formula, symmetry, system, method, calculated Eg [eV]
Cd1 Pb1 Se2(101̄0), P6₃mc, thickness t = 3.7 Å, GGA-PBEsol, 1.18
Ni1 Ru3(112̄0), P6̄m2, thickness t = 8.0 Å, HSE06 hybrid DFT, 0.00
Al4 Cu1 Pt1, C2/m, -, HSEsol, 0.00
Al1 Ga1 N2, Pca2₁, -, TPSS, 3.01